DFT results

orthorhombic Sc4Ni3Ir in Pmmm / r²SCAN / shear modulus: 55.0 GPa / Young's modulus: 145 GPa / Poisson ratio: 0.31 / density: 7.16 g/cm³ / hydrostatic bulk modulus: 130 GPa / universal anisotropy index: 0.10
orthorhombic Ca2GeAs2 in Cmc2_1 / r²SCAN / field gradient Vzz (Ge): -10.1 ×10²¹ V/m² / field gradient's asymmetry (Ge): 0.02 / quadrupole coupling size (Ge): 47.8 MHz / highest NQR line (Ge): 7.97 MHz
rhombohedral Fr2Rb2CdSb2 in R-3m / r2SCAN+rVV10 / mean electron effective mass: 0.25 m_e
orthorhombic Sr2AgGa3 in Fmmm / r²SCAN / interband ε2 (0.5 eV): 34 / interband ε2 (0.75 eV): 44 / interband ε2 (1 eV): 42 / interband ε2 (1.25 eV): 30 / interband ε2 (1.5 eV): 24 / interband ε2 (2 eV): 8.0
rhombohedral YRuRh2Ga4 in R-3m / r²SCAN / reflectance (450 nm): 49 % / reflectance (550 nm): 48 % / reflectance (633 nm): 53 % / reflectance (650 nm): 54 %
monoclinic K3LaF7 in Cm / r²SCAN / plasma frequency: 1.05 eV / rms Fermi velocity: 2.38 ×10⁵ m/s / resistivity times mean free path: 114 ×10⁻¹⁶ Ω m² / lowest plasma frequency: 0.09 eV / highest plasma frequency: 1.82 eV / resistivity times mean free path along best axis: 38.3 ×10⁻¹⁶ Ω m²
triclinic C14H30N4O10 in P-1 / r2SCAN+rVV10 shifted to the HSE06 gap / refractive index at long wavelengths: 1.61 / electronic permittivity: 2.61 / refractive index at 589 nm: 1.64 / birefringence at long wavelengths: 0.151 / birefringence at 589 nm: 0.171 / Abbe number: 31
monoclinic vanadium ditelluride in C2/m / r2SCAN+rVV10 / resistivity times mean free path along worst axis: 46.9 ×10⁻¹⁶ Ω m² / spin polarisation of current: -42 %
orthorhombic Zr4CuC2 in Cmcm / r²SCAN / colour CIELAB (L*): 69 / colour CIELAB (a*): 2 / colour CIELAB (b*): 2 / colour CIELAB (C*): 3
orthorhombic SrAl4Se7 in Pmn2_1 / r2SCAN+rVV10 / energy above hull: 49 meV/atom / cohesive energy: 4.21 eV/atom / density: 3.95 g/cm³
orthorhombic BaIn3Sn in Cmcm / r²SCAN / electrons per atom (filled shells, Sn 5s): 1.3 / band centre from the Fermi level (filled shells, Sn 5s): -7.77 eV / electrons per atom (filled shells, Sn 5p): 3.0 / band centre from the Fermi level (filled shells, Sn 5p): -2.99 eV
CeTa4O12 in I4/mmm / r²SCAN / electron mass (in the ab plane): 13 m_e / electron mass (along c): 15 m_e